Computed values

Task: estimate the HSE06 hybrid DFT result for the Ge_{C}-Mg_{C} complex in diamond (carbon) (charge -1, spin 1/2, about Cs symmetry, nucleus: C with 3 C at 1.45 to 1.53 Å and 1 Mg at 1.84 Å, 2.25 Å from the atom with the most spin).
Answer: isotropic ¹³C hyperfine coupling a 131 MHz, axial ¹³C hyperfine coupling b (A∥ = a + 2b) 39.6 MHz, net spin on the atom (in its Voronoi cell) 0.316 electrons, net s spin on the atom (in its PAW sphere) 0.024 electrons and net p spin on the atom (in its PAW sphere) 0.212 electrons

Q: What does HSE06 + transition-state theory with a kT/h prefactor give for Si dangling-bond defect of the Si_2O≡Si type near the interface of Al₂O₃ on Si(001) (0.6 Å into the Si from interface 1, the upper (001) face of Si against Al2O3, total charge 0, reaction: Si-H + NH3 → Si-NH2 + H2) (remark: one path at one site in one model; the bonds that change differ from those named; not checked against measurements)?
A: The log10 of the zero-point-corrected forward rate per second (at 125 °C) is 0.5 and the log10 of the zero-point-corrected forward rate per second (at 400 °C) is 5.8.

Task: estimate the ωB97M-V/C-PCM//B3LYP-D4 result for aqueous Si–Si hydrolysis of the silicon model cluster SiH(SiH₃)₂–SiH₃ (no extra explicit H2O, [etchant] = 1 M, direct route, no adduct) (remark: this method missed its lab check).
Answer: Gibbs energy of the reactant complex relative to the separated reactants (25 °C) 14.0 kJ/mol, Gibbs energy of the transition state relative to the separated reactants (Si-O forms, Si-Si breaks and H transfer, 25 °C) 183.6 kJ/mol and Gibbs energy of the product complex relative to the separated reactants (25 °C) -34.2 kJ/mol

Q: What does r2SCAN meta-GGA give for an O atom (bonded to 1 In and 2 Ga; 2.51 Å from the defect) at an O vacancy (charge +2; the missing O was bonded to 1 In and 2 Ga; nearest metals Ga at 1.7 Å, Ga at 2.0 Å, In at 2.5 Å, Ga at 3.0 Å and Ga at 3.0 Å) in a-InGaO (In:Ga = 1:2) (remark: not checked against measurements; a learned potential made the glass; without the cell's charged background, about 0.2 eV higher per unit of positive charge; with the core hole its sign may differ)?
A: The initial-state O 1s binding-energy shift (relative to its element's mean in the defect-free film) is -0.03 eV and the initial-state O 1s binding-energy shift (relative to the same atom without the defect) is 0.45 eV.

Task: estimate the r2SCAN+rVV10 result for the band of the antisymmetric Hf-Cl stretch of Cl bonded to Hf (mixed with the torsion of OH bonded to Si; one mode per cell) at the reacting site before the step O-HfCl3* + H → O-HfCl2* + HCl (earlier: HfCl4 binds at O-H and loses Cl as HCl) on (101) surface of α-cristobalite SiO₂ with 4.9 Q³ silanols/nm² (1.6 nm² supercell) (remark: less sure, as it couples to atoms that were held).
Answer: share of the named motion in the band 63 %

Q: What does r2SCAN meta-GGA give for the Nᵢ defect in ordered Hf₀.₅Zr₀.₅O₂ (space group Pc) (net spin moment: 0 μB for charge +3, 1 μB for charge +2, metastable defect configuration for charge +2) (remark: this method missed its lab check)?
A: The transition level above valence band (+3/+2) is 0.70 eV and the transition level below conduction band (+3/+2) is 3.77 eV.

Task: estimate the rev-vdW-DF2//r2SCAN+rVV10 result for the reaction O-H* + InEt3 → O-InEt2* + C2H6 (first ligand exchange) on InGaZnO₄ (amorphous, OH coverage 6.9 nm⁻²) (1.16 nm² surface cell) (remark: not checked against measurements; one patch of a glass that a learned potential made).
Answer: adsorption energy before reaction (negative if bound) -1.27 eV, reaction energy (from the separated reactants to the separated products) -2.21 eV, reaction energy (from the separated reactants to the separated products, at the best site found) -2.30 eV, reaction energy (from the separated reactants to the adsorbed products, before desorption) -2.47 eV and desorption energy of the gaseous product 0.26 eV

Q: What does HISS give for Tc on Ti's site in rutile TiO2 (space group P42/mnm) (net spin 1 μB at charge +2 and 2 μB at charge +1) (remark: depends on the cell's size; the host also self-traps holes; such values missed their lab check)?
A: The vertical emission energy if radiative (hole capture at charge +1) is 0.49 eV and the vertical photoionization energy (hole release from charge +2) is 2.59 eV.

Task: estimate the HSE06 hybrid DFT result for the F_{O}-Hᵢ complex in theta-alumina (charge +1, spin 1/2, on the O site with 3 Al at a mean 1.83 Å, about C1 symmetry, nucleus: Al with 3 O at 1.73 to 1.77 Å, 1 F at 1.86 Å and 1 H at 1.98 Å, 1.98 Å from the atom with the most spin) (remark: this charge is never the stable one; the isotropic part lacks core polarization).
Answer: principal ²⁷Al hyperfine value (smallest in size) 42.2 MHz, principal ²⁷Al hyperfine value (middle in size) 42.8 MHz and principal ²⁷Al hyperfine value (largest in size) 74.5 MHz

Task: estimate the HISS result for B on Al's site next to a vacancy of N in wurtzite AlN (space group P63mc) (net spin 0 μB at charge +3 and 1 μB at charge +2).
Answer: mass-weighted displacement ΔQ between the charge states (+3/+2) 2.94 amu^½ Å and largest displacement of an atom between the charge states (+3/+2) 0.36 Å

Task: estimate the HSE06 hybrid DFT result for interstitial Ni in rhombohedral Bi2Se3 (space group R-3m) (remark: a lower state may be missing; unreliable, as a larger cell changes the relaxation energy greatly; this method missed its lab check on levels).
Answer: relaxation energy (hole capture at charge +1) 0.51 eV

Q: What does HISS give for oxygen vacancy near the a-ZrO₂/a-Al₂O₃ interface (3.2 Å deep in the a-ZrO₂ layer measured from interface 1, bonded to 3 Zr) (remark: one site in one model; shallow levels aren't counted; a lower structure may be missing)?
A: The stable charge with the Fermi level at the VBM of amorphous ZrO2 is 2 e and the stable charge with the Fermi level at the CBM of amorphous ZrO2 is 0.00 e.

Q: What does r2SCAN+rVV10//rev-vdW-DF2 give for the reaction SiF* → F* + Si* on Si-terminated tetragonal WSi2(112) precovered with 12.1 O per nm² (1.24 nm² surface supercell) (remark: the same calculation in rev-vdW-DF2 missed its lab check on clean surfaces' barriers; the surface itself rearranges; the layer rearranges into a higher form than its reference, and a lower one may exist; an adsorbed state may be short-lived; may include a further rebuilding of the surface)?
A: The activation barrier from the adsorbed reactant is 0.62 eV.

Q: What does r2SCAN+rVV10 give for a (001)-oriented polar orthorhombic HfO₂ film (space group Pca2_1) between two short-circuited NiSi₂(110) electrodes (8 cation planes thick, fluorite-type NiSi2 strained to fit the film, abrupt single-domain model, polarization counted from cubic fluorite, polarized from bottom to top, with one O moved from the film's outermost layer into the electrode at the top interface, one per 79 Å², neutral cell, planes counted from the interface that the polarization points away from) (remark: not checked against measurements)?
A: The out-of-plane polar cation-anion offset in cation plane 2 is 0.33 Å, the out-of-plane polar cation-anion offset in cation plane 3 is 0.34 Å, the out-of-plane polar cation-anion offset in cation plane 4 is 0.34 Å, the out-of-plane polar cation-anion offset in cation plane 5 is 0.35 Å, the out-of-plane polar cation-anion offset in cation plane 6 is 0.36 Å and the out-of-plane polar cation-anion offset in cation plane 7 is 0.36 Å.

Q: What does ωB97M-V/C-PCM//B3LYP-D4 give for Si–O bond cleavage in SiH₂(OSiH₃)–OSiH₃ (hydrogen silsesquioxane cluster model) by F⁻ in aqueous solution (3 added explicit waters, c(etchant) = 1 mol/L, along the associative path) (remark: this method missed its lab check)?
A: The Gibbs energy of the reactant complex relative to the separated reactants (25 °C) is 33.9 kJ/mol, the Gibbs energy of the intermediate relative to the separated reactants (adduct, 25 °C) is 19.6 kJ/mol and the Gibbs energy of the product complex relative to the separated reactants (25 °C) is 26.8 kJ/mol.

Q: What does r2SCAN meta-GGA give for a Zn atom (bonded to 5 O at 1.99 to 2.23 Å) in amorphous indium gallium zinc oxide with an atomic ratio of In:Ga:Zn = 2:3:1 (no defects, quench #7) (remark: such values missed their lab check; a learned potential made the glass)?
A: The quadrupole coupling C_Q of ⁶⁷Zn is 11.0 MHz and the field-gradient asymmetry η is 0.76.

Task: estimate the optB86b-vdW result for a parallel bilayer of CdI2-type CaBr2 in AbC AbC stacking (sites lettered from the bottom, anions in capitals) (remark: not checked against measurements).
Answer: interlayer shear mode of rigid layers 15.2 cm-1 and interlayer breathing mode of rigid layers 29.6 cm-1

Q: What does HISS give for N on the Si site near the interface of SiO₂ on Si(001) (2.9 Å into the Si from interface 2, at a site bonded to 4 Si, Fermi level at the VBM of Si, against N2 molecules and Si) (remark: one site in one model; not checked against measurements)?
A: The formation energy (charge +1) is 1.46 eV, the formation energy (charge 0) is 1.69 eV and the formation energy (charge -1) is 2.88 eV.

Task: estimate the r2SCAN ΔSCF on r2SCAN+rVV10 geometries result for a surface Zr atom (bonded to 7 O and H; 1.2 Å below the adsorbate-free surface's top heavy atom) beside intact adsorbed SiH2(NHtBu)2 on ZrO₂(1̄11) (monoclinic, hydroxylated, bridging OH at 4.5 nm⁻²) (adsorbed at an areal density of 0.75/nm²) (remark: its lab check passed, but had no case like this; a bond of the surface opens; less sure for a transition metal in a compound).
Answer: core-level Zr 3d5/2 binding-energy shift (relative to the substrate's own line) 0.34 eV, initial-state part of the Zr 3d5/2 shift (relative to the substrate's own line) 0.34 eV and final-state (screening) part of the Zr 3d5/2 shift (relative to the substrate's own line) 0.00 eV

Task: estimate the RPBE//rev-vdW-DF2 result for the reaction Co(CH2CHCH2)(CO)3* → Co(CH2CHCH)(CO)3* + H* on Si-terminated CoSi2(111) precovered with 8.1 Cl per nm² (1.49 nm² cell) (remark: the barrier may be too high, as the path starts above the reactants' lowest state; the layer rearranges into a higher form than its reference, and a lower one may exist; it binds differently on the clean surface).
Answer: energy of the transition state less that on the clean surface, both relative to the gas 2.33 eV

Q: What does HSE06 on r2SCAN geometries give for interstitial Li at the P core of the 90° Shockley partial in InP (space group F-43m) (Burgers vector 1/6⟨112⟩, line along ⟨110⟩, glide plane (111), core structure: glide set, with the double-period reconstruction, one defect per 16.7 Å of line) (remark: the same calculation in r2SCAN missed its lab check in Si; includes the potential of a charged line, which depends on the cell)?
A: The binding energy to the dislocation (positive if they attract, Fermi level 0.55 eV above the valence band) is -0.11 eV and the binding energy to the dislocation (positive if they attract, Fermi level 1.35 eV above the valence band) is 0.75 eV.

Q: What does r2SCAN meta-GGA give for the Auᵢ defect in tetragonal rutile tin dioxide (at the lowest point of the migration energy curve) (remark: not checked against measurements)?
A: The relaxation volume (charge +3, Fermi level at the valence band top) is 17.1 Å³ and the relaxation volume (charge +3, Fermi level at the conduction band bottom) is 42.8 Å³.

Q: What does LAK on r2SCAN geometries give for a Ga atom (bonded to 4 O; 4.00 Å from the defect) at interstitial H (charge -1; as H on metal; nearest metals Zn at 1.6 Å, Ga at 1.9 Å, Ga at 2.9 Å, Ga at 2.9 Å and Ga at 3.0 Å) in a-GaZnO (Ga:Zn = 2:1) (remark: such values missed their lab check; a learned potential made the glass; usually not the lowest form at this charge)?
A: The quadrupole coupling C_Q of ⁷¹Ga is 20.6 MHz.

Q: What does PBEsol on r2SCAN+rVV10 geometries give for a shorted parallel-plate capacitor made of (0001)-oriented WZ AlN and (111)-oriented, titanium-terminated TiN electrodes (8 cation planes thick, rock-salt TiN strained to fit the film, abrupt single-domain model, with 1/3 N removed for each outermost cation at its top interface) (remark: not checked against measurements; sensitive to spin)?
A: The difference between the polarities in the two interfaces' mean electron barrier (polarized up minus down) is 0.19 eV.